hexagonal Co3Ge2 [P-6m2] | PET-OMat-S (machine-learned potential) | formation energy per atom: -0.10 eV per atom
monoclinic Pt2NiPdGe4 [Pm], (1,1) superlattice | PET-OMat-S (machine-learned potential) | elastic-constant Debye temperature TD: 270.9 K
AlGaAs2 [P3m1], 1 + 1 superlattice | GFN1-xTB (tight binding) | isotropic shear modulus μ (Hill approximation): 29.41 GPa | isotropic Young's modulus in the Voigt–Reuss–Hill (VRH) scheme: 76.10 GPa
Tl2O, 2D form, bilayer, 180° twist, Tl on top of Tl | HSE06@PBE | electron affinity: 3.99 eV
trigonal HfSeS [P-3m1], (2,2) superlattice | PET-OMAD-S+D3(BJ) (machine-learned potential) | volume per atom: 21.3 Å3/atom
GdScO3 [P-3m1], 2 + 2 superlattice | B3LYP+D3(BJ)-ATM | largest on-site spin moment: 6.809 μ_B
orthorhombic ordered Ta0.5Nb0.5As0.5P0.5 [Pmm2], (2,2) superlattice | DFT (PBEsol) | density: 9.672 g/cc | mean nearest-neighbor separation: 2.539 angstrom | cell parameter a: 3.353 angstrom | cell length b: 3.396 angstrom | unit-cell parameter c: 11.45 angstrom | average nearest-neighbor distance around Nb (CN = 6): 2.563 angstrom
trigonal ordered In0.75Ga0.25Te0.5S0.5 [P3m1] | r²SCAN+D3(BJ) | volume per atom: 29.7 Å3/atom
Be4CuCd [F-43m] | SevenNet-0 (machine-learned potential) | formation energy per atom: 0.02 eV per atom
WS2, 2D form | PBEsol0 | electron affinity: 3.47 eV
PbTl2GeTe2, 2D form | LDA (VWN) | theoretical band gap: 0.00 eV
BeSiCS, 2D form | PBE+D3 | formation energy per atom: 0.17 eV per atom
BiSbSeTe2, 2D form, bilayer, one layer rotated by 180°, Te directly above Bi | MACE-MPA-0+D3(BJ) (machine-learned potential) | bilayer binding energy: 0.421 J/m2
VCr [P4/nmm], 2 + 2 superlattice | DFT (PBEsol) | density of states within about 0.4 eV of the Fermi energy: 0.835 states/eV per atom | ħω_p (directional average): 7.202 eV | intraband plasma energy for polarisation parallel to the basal plane: 7.309 eV | ωp ∥ c: 6.985 eV | direction-averaged resistivity scaling figure of merit (ρ0λ): 5.733 10⁻¹⁶ Ω m² | resistivity–mean free path product in the basal plane: 5.559 10⁻¹⁶ Ω m²
orthorhombic ordered Hf0.5Ti0.5GeSi [F222], (1,1) superlattice | DFT-LDA | density of states within about 0.4 eV of the Fermi energy: 0.360 states/eV per atom
Cd2AsI, 2D form, bilayer, one layer rotated by 180°, I at the hollow site | revPBE+D3(BJ)+SOC (remark: doubtful) | IP: 3.99 eV